DFT results

| compound | case | method | remark | Pt 4f7/2 binding energy (referenced to the Fermi level, calibrated to one measured line) [eV] | Pt 4f7/2 chemical shift referenced to the substrate's own Pt 4f7/2 line [eV] |
|---|---|---|---|---|---|
| bare Pt(111) | surface Pt atom (bonded to 9 Pt, and to N of the adsorbate; 0.1 Å above the adsorbate-free surface's top heavy atom; one of 2 alike) beside the adsorbed product of the step NH3 → NH2* + H* (NH3 dissociates at a bond to H), coverage 0.94 per nm² | RPBE ΔSCF on r2SCAN+rVV10 geometries | the program warned about the relaxation's electronic state; the product may have lower forms | 71.33 | 0.26 |